Calculated properties

RPBE//rev-vdW-DF2 gives atomic H adsorbed on Ru(10-15) precovered with 1.8 dmbd per nm² (1.69 nm² cell, dmbd: 2,3-dimethylbutadiene) (remark: the same calculation in rev-vdW-DF2 missed its lab check on clean surfaces) a H2(g)-referenced formation energy of -0.51 eV.
RPBE//rev-vdW-DF2 gives CH3CH2CH* on Al-terminated D0₂₃ (tI16) ZrAl3(110) (remark: the same calculation in rev-vdW-DF2 missed its lab check) a ΔEf [CH4(g)/H2(g) reference] of 2.45 eV.
r²SCAN predicts that a vacant C site near the interface of Al2O3 on 4H-SiC(0001) (1.4 Å into the 4H-SiC from interface 1, the Si face, (0001), of 4H-SiC against Al2O3, at a site bonded to 4 Si, Fermi level at the VBM of 4H-SiC, against graphite) (remark: one site in one model; the defect moves or rebonds away from this site; not checked against measurements) has a ΔEf, charge state +2 of 1.54 eV and a ΔEf, charge state +1 of 3.17 eV.
optB88-vdW//rev-vdW-DF2 predicts that Mo(cyclo[CCHCHCHCH])Cp adsorbed on Mo/Si-terminated tetragonal MoSi2(110) (remark: the same calculation in rev-vdW-DF2 missed its lab check; an adsorbate's ring lies on the surface, and has nearly left its metal) has an E_form (ref. Mo(s), CH4(g), H2(g)) of 9.82 eV.
r2SCAN+rVV10//rev-vdW-DF2 gives adsorbed SiH3SiHSiH3 on Si-terminated Mo3Si(110) carrying 7.4 pre-adsorbed Br per nm² (surface cell area 1.35 nm²) (remark: the same calculation in rev-vdW-DF2 missed its lab check on clean surfaces; the layer rearranges into a higher form than its reference, and a lower one may exist) a ΔEf [SiH4(g)/H2(g) reference] of 0.60 eV.
r2SCAN+rVV10//rev-vdW-DF2 predicts that AlClI adsorbed on the (100) facet of NiAl with Al as the terminating layer (remark: the same calculation in rev-vdW-DF2 missed its lab check; some starts fell apart, so it may be short-lived) has a formation energy (reference phases: Al(s), HCl(g), HI(g), H2(g)) of -3.92 eV.
rev-vdW-DF2 predicts that SiH2Cl adsorbed on Si-terminated IrSi(011) (axes b < a < c) precovered with 8.9 Cl per nm² (1.57 nm² cell) (remark: this method missed its lab check on clean surfaces; the layer rearranges into a higher form than its reference, and a lower one may exist) has a formation energy w.r.t. SiH4(g) + HCl(g) + H2(g) of -1.60 eV and an E_ads − E_ads(clean surface), positive if weaker of 0.83 eV.
r2SCAN+rVV10//rev-vdW-DF2 gives AlH(CH3) on Cp-covered Al3Sc(111) (mixed Al/Sc termination, initially 3.0 Cp ligands per nm²) (surface cell area 2.03 nm²) (remark: the same calculation in rev-vdW-DF2 missed its lab check on clean surfaces; the surface itself rearranges; may include a further rebuilding of the surface) a formation energy using bulk aluminum and the gas-phase CH4 molecule as references of -0.16 eV.
HISS gives V_In near the interface of coherently strained In0.5Ga0.5As on InP(001) (6.7 Å into the InP from interface 1, at a site bonded to 4 P, Fermi level at the VBM of In0.5Ga0.5As, against tetragonal In) (remark: one site in one model; the defect moves or rebonds away from this site; not converged with the cell's size; a hybrid's energy for a metal is a doubtful reference; not checked against measurements) a ΔEf, charge state -1 of 5.60 eV.
r²SCAN predicts that interstitial O in amorphous InGaZnO4 (at a site where it rests at charge 0 as a peroxide ion, with O bonded to Ga at 1.87 Å, Zn at 2.24 Å, and O bonded to Zn at 2.02 Å, Zn at 2.17 Å, In at 2.31 Å, Fermi level at the conduction band minimum, against ½O2) (remark: a learned potential made the glass; not checked against measurements, and a related check on crystals missed; one site in one model; includes a lasting rearrangement of the glass) has a ΔEf (charge 0) of 0.90 eV.
r2SCAN+rVV10//rev-vdW-DF2 predicts that Ir(C2H4) adsorbed on Al/Ir-terminated IrAl(110) precovered with 5.9 AlCl per nm² (1.02 nm² cell) (remark: the same calculation in rev-vdW-DF2 missed its lab check on clean surfaces) has an E_form (ref. Ir(s), CH4(g), H2(g)) of 0.53 eV and an E_ads − E_ads(clean surface), positive if weaker of -1.91 eV.
optB88-vdW//rev-vdW-DF2 gives Hf(cyclo[CCHCHCHCH])(N(CH3)2)3 adsorbed on Hf/N-terminated HfN(100) (remark: the same calculation in rev-vdW-DF2 missed its lab check; an adsorbate's ring lies on the surface, and has nearly left its metal) a formation energy (reference phases: Hf(s), CH4(g), NH3(g), H2(g)) of 5.16 eV.
HSE predicts that interstitial H near the interface of ZrO2/SiO2 on Si(001) (0.4 Å into the amorphous ZrO2 from interface 2, the first interface of SiO2 with ZrO2, bonded to 1 O at charge +1, bonded to 2 Zr at charge -1, Fermi level at the VBM of Si, against H2 molecules) (remark: one site in one model; its depth differs with its charge; not checked against measurements) has a ΔEf, charge state -1 of 0.82 eV.
optB88-vdW//rev-vdW-DF2 predicts that HCO adsorbed on the Mo(321) surface precovered with 1.2 × 10^14 C6H6/cm² (surface cell area 1.67 nm²) (remark: the same calculation in rev-vdW-DF2 missed its lab check on clean surfaces) has a formation energy w.r.t. CH4(g) + H2O(g) + H2(g) of 0.15 eV.
HSE predicts that zinc on the hafnium site near the interface of a-HfO2 on a-InGaZnO4 (depth 0.5 Å in a-HfO2 from interface 2, CN(O) = 8, EF at the a-InGaZnO4 VBM, chemical potentials from hcp Zn and hcp Hf) (remark: one site in one model; a hybrid's energy for a metal is a doubtful reference; not checked against measurements) has a ΔEf, charge state -1 of 11.31 eV and a ΔEf, charge state -2 of 13.09 eV.
r²SCAN predicts that an oxygen vacancy close to the interface between amorphous SiO2 and (-201) β-Ga2O3 (5.8 Å into the amorphous SiO2 from interface 2, at a site bonded to 2 Si, Fermi level at the VBM of β-Ga2O3, against O2 molecules) (remark: one site in one model; not checked against measurements) has a ΔEf, charge state 0 of 6.04 eV.
r2SCAN+rVV10//rev-vdW-DF2 gives SiCH3 on the Si-terminated RhSi(011) surface (MnP type, axes b < a < c) with a precoverage of 13.9 F per nm² (surface cell area 1.58 nm²) (remark: the same calculation in rev-vdW-DF2 missed its lab check on clean surfaces; the surface itself rearranges; the layer rearranges into a lower form than its reference; an adsorbed state may be short-lived; the search may have missed a lower arrangement of the layer; may include a further rebuilding of the surface; the layer is metastable) a formation energy w.r.t. CH4(g) + SiH4(g) + H2(g) of -0.51 eV and an E_ads − E_ads(clean surface), positive if weaker of 0.00 eV.
RPBE//rev-vdW-DF2 gives CHCHNH adsorbed on CoSi2(110) exposing both Co and Si atoms (remark: the same calculation in rev-vdW-DF2 missed its lab check) a formation energy w.r.t. CH4(g) + NH3(g) + H2(g) of 2.47 eV.
HSE06+D3(BJ) gives interstitial H near the interface of amorphous Al2O3 on SnO(001) (0.4 Å into the amorphous Al2O3 from interface 1, bonded to 1 O at charge +1, bonded to 1 Sn at charge -1, Fermi level at the VBM of SnO, against H2 molecules) (remark: one site in one model; its depth differs with its charge; not checked against measurements) a ΔEf, charge state -1 of 1.17 eV.
r²SCAN gives fluorine interstitial defect in amorphous In-Ga-Zn oxide of metal composition In:Ga:Zn = 4:1:1 (site where it relaxes to a fluoride ion in the -1 charge state, F coordinated to two Zn (2.02, 2.14 Å) and one In (2.26 Å), Fermi level at the CBM, referenced to ½F2) (remark: a learned potential made the glass; not checked against measurements; one site in one model; includes a lasting rearrangement of the glass) a ΔEf (charge -1) of -3.16 eV.
rev-vdW-DF2 gives Al(CH3)2Cl2 adsorbed on the (10-11) facet of Ni2Al3 with Al as the terminating layer (remark: this method missed its lab check) a formation energy (reference phases: Al(s), CH4(g), HCl(g), H2(g)) of -3.31 eV.
HSE predicts that interstitial O near the interface of amorphous SiO2 on amorphous InGaZnO4 (4.7 Å into the amorphous InGaZnO4 from interface 1, bonded to 1 In + 1 O + 1 Zn at charge +2, bonded to 1 Ga + 1 In + 1 Zn at charge -2, Fermi level at the VBM of amorphous InGaZnO4, against O2 molecules) (remark: one site in one model; not converged with the cell's size; its depth differs with its charge; not checked against measurements) has a ΔEf, charge state +1 of -0.21 eV.
rev-vdW-DF2 gives Ir(cyclo[CCHCHCHCH])(C2H4)2 adsorbed on Ir(100) (remark: this method missed its lab check; an adsorbate's ring lies on the surface, and has nearly left its metal) an E_form (ref. Ir(s), CH4(g), H2(g)) of 6.35 eV.
HISS gives an As vacancy near the Al2O3/Ga-terminated GaAs(001) interface (4.7 Å into the GaAs from interface 1, the upper cation-terminated (001) face of GaAs against Al2O3, at a site bonded to 4 Ga, Fermi level at the VBM of GaAs, against grey As) (remark: one site in one model; not checked against measurements) a ΔEf, charge state +2 of 3.26 eV, a ΔEf, charge state +1 of 3.31 eV, a ΔEf, charge state 0 of 4.28 eV and a ΔEf, charge state -1 of 5.21 eV.
HISS predicts that interstitial Cu near the interface of SiO2 on Si0.75Ge0.25(001) strained to Si (2.3 Å into the Si0.75Ge0.25 from interface 2, bonded to 1 Ge + 5 Si at charge +1, Fermi level at the VBM of Si0.75Ge0.25, against fcc Cu) (remark: one site in one model; a hybrid's energy for a metal is a doubtful reference; not checked against measurements) has a ΔEf, charge state +1 of 0.80 eV.
HISS gives interstitial Cu near the interface of amorphous Al2O3 on amorphous InGa3Zn2O8 (1.0 Å into the amorphous InGa3Zn2O8 from interface 2, bonded to 4 O at charge +3, bonded to 2 O at charge +1, Fermi level at the VBM of amorphous InGa3Zn2O8, against fcc Cu) (remark: one site in one model; includes a wider rearrangement of the stack; a hybrid's energy for a metal is a doubtful reference; not checked against measurements) a ΔEf, charge state +1 of -2.45 eV.
HSE predicts that H interstitial near the polar-face interfaces of SiO2 on 4H-SiC, model 3 (4.7 Å into the 4H-SiC from interface 2, the C face, (000-1), of 4H-SiC against SiO2, bonded to 1 C at charge +1, bonded to 3 Si at charge -1, Fermi level at the VBM of 4H-SiC, against H2 molecules) (remark: one site in one model; not checked against measurements) has a ΔEf, charge state +1 of 0.63 eV, a ΔEf, charge state 0 of 3.00 eV and a ΔEf, charge state -1 of 4.31 eV.
optB88-vdW//rev-vdW-DF2 gives Cu(P(CH3)3)Cp adsorbed on Al-terminated θ-CuAl2(001) precovered with 16.4 H per nm² (surface cell area 1.83 nm²) (remark: the same calculation in rev-vdW-DF2 missed its lab check on clean surfaces; may include a further rebuilding of the surface) a formation energy (against Cu(P(CH3)3)Cp(g)) of -0.96 eV and an E_ads − E_ads(clean surface), positive if weaker of 0.97 eV.
r2SCAN+rVV10//rev-vdW-DF2 gives CHCHN adsorbed on Ni/Si-terminated NiSi(010) (axes b < a < c) (remark: the same calculation in rev-vdW-DF2 missed its lab check) a formation energy w.r.t. CH4(g) + NH3(g) + H2(g) of 2.24 eV.
RPBE//rev-vdW-DF2 gives Al(CH3) adsorbed on RuAl(110) exposing both Al and Ru atoms (remark: the same calculation in rev-vdW-DF2 missed its lab check) an E_form (ref. Al(s), CH4(g), H2(g)) of -0.60 eV.
HISS gives near-interface O interstitial in SiO2/Si(110) (interface 1, 4.8 Å deep in a-SiO2, charge 0 with 2 Si neighbours, charge -2 with 2 Si neighbours, Fermi energy at the silicon valence-band top, O2-molecule reservoir) (remark: one site in one model; the defect moves or rebonds away from this site; not converged with the cell's size; its depth differs with its charge; not checked against measurements) a ΔEf, charge state -2 of 1.97 eV.
r²SCAN predicts that extra H atom at an interstitial site near the amorphous Y2O3/amorphous SiO2 interface (within amorphous Y2O3, 3.8 Å off interface 1, attached to 1 O in charge state q = +2, to 3 Y in charge state q = -1, electron chemical potential at the VBM of a-Y2O3, H2 molecules as reference) (remark: one site in one model; includes a wider rearrangement of the stack; a charge may be bound only by the small cell; its depth differs with its charge; not checked against measurements) has a ΔEf, charge state +2 of -2.58 eV.